First-principles data

Ag3CuF6 in No. 87 by r²SCAN → stabilisation energy of spiral magnetic order with respect to the lowest-energy collinear order 0.0 meV per magnetic atom, spin-spiral twist rate q 0 ° per nm, deviation from collinearity of the nearest mutually rotated spins in the spin spiral 0.00 °, portion of the energy cost of twisting the magnetic order offset by frustrated couplings 70 %
Ba3CuIrO6 in No. 15 by r²SCAN → stabilisation energy of spiral magnetic order with respect to the lowest-energy collinear order 1.3 meV per magnetic atom, spin-spiral twist rate q 242 ° per nm, spin-spiral period 15 Å, deviation from collinearity of the nearest mutually rotated spins in the spin spiral 68 °
NiI2 in P-3m1 by r²SCAN+rVV10 → stabilisation energy of spiral magnetic order with respect to the lowest-energy collinear order 0.6 meV per magnetic atom, spin-spiral twist rate q 101 ° per nm, spin-spiral period 36 Å, deviation from collinearity of the nearest mutually rotated spins in the spin spiral 40 °